cubic yttrium pyrosilicate (Y2Si2O7) (space group Fd-3m), -0.5% [110] uniaxial strain by HSE12s → calculated band gap 7.0 eV
trigonal CI2Sc2 (space group P-3m1) by HSE06+D3 → calculated band gap 0.7 eV
tetragonal B3Cr5 (space group I4/mcm), biaxially strained by -0.75% in the (001) plane by hybrid DFT (HSE06) → calculated band gap 0.0 eV [measured: unstrained B3Cr5 (I4/mcm): band gap = 0 eV (metallic, no gap)]
monoclinic SSb2Te2 (space group P2/m) by HSE06+D3(BJ) → calculated band gap 0.4 eV